Formula  Symmetry  Case  Method  Result
IGZO (ZnInGaO4)  C2/m  temperature: 300, carriers: electrons, doping: 19  r²SCAN  ratio of the maximum n-type power factor along the best axis to the worst-axis power factor at the same carrier concentration (AMSET, 300 K) 1.1; maximum n-type thermoelectric figure of merit at 300 K for an assumed κ_L 0.09; CBM deformation potential E_def 5.8 eV; electronic contribution to the dielectric constant as entered in AMSET 4.1; low-frequency dielectric constant used as input to AMSET 11.9; effective polar optical phonon energy ħω_po 66 meV
sodalite-type C4A3  -  temperature: 300, carriers: electrons, doping: 19  r²SCAN  ratio of the maximum n-type power factor along the best axis to the worst-axis power factor at the same carrier concentration (AMSET, 300 K) 1.0; maximum n-type thermoelectric figure of merit at 300 K for an assumed κ_L 0.08; CBM deformation potential E_def 0.9 eV; electronic contribution to the dielectric constant as entered in AMSET 2.6; low-frequency dielectric constant used as input to AMSET 6.4; effective polar optical phonon energy ħω_po 50 meV
Sc2MoO6  P4_2/mnm  temperature: 300, carriers: electrons, doping: 19  r²SCAN  ratio of the maximum n-type power factor along the best axis to the worst-axis power factor at the same carrier concentration (AMSET, 300 K) 1.9; maximum n-type thermoelectric figure of merit at 300 K for an assumed κ_L 0.40; CBM deformation potential E_def 1.1 eV; electronic contribution to the dielectric constant as entered in AMSET 5.7; low-frequency dielectric constant used as input to AMSET 52.1
Ag2GaBSe4  I-4  temperature: 300, carriers: electrons, doping: 19  r²SCAN  ratio of the maximum n-type power factor along the best axis to the worst-axis power factor at the same carrier concentration (AMSET, 300 K) 1.0; maximum n-type thermoelectric figure of merit at 300 K for an assumed κ_L 0.17; CBM deformation potential E_def 6.5 eV; electronic contribution to the dielectric constant as entered in AMSET 8.0; low-frequency dielectric constant used as input to AMSET 10.7; effective polar optical phonon energy ħω_po 22 meV
6H-carborundum  -  temperature: 300, carriers: electrons, doping: 19  r²SCAN  ratio of the maximum n-type power factor along the best axis to the worst-axis power factor at the same carrier concentration (AMSET, 300 K) 4.6; maximum n-type thermoelectric figure of merit at 300 K for an assumed κ_L 1.06; CBM deformation potential E_def 3.6 eV; electronic contribution to the dielectric constant as entered in AMSET 6.6; low-frequency dielectric constant used as input to AMSET 9.9; effective polar optical phonon energy ħω_po 121 meV
zincite (zinc monoxide)  -  temperature: 300, carriers: electrons, doping: 19  r²SCAN  ratio of the maximum n-type power factor along the best axis to the worst-axis power factor at the same carrier concentration (AMSET, 300 K) 1.0; maximum n-type thermoelectric figure of merit at 300 K for an assumed κ_L 0.10; CBM deformation potential E_def 3.8 eV; electronic contribution to the dielectric constant as entered in AMSET 4.4; low-frequency dielectric constant used as input to AMSET 9.1; effective polar optical phonon energy ħω_po 70 meV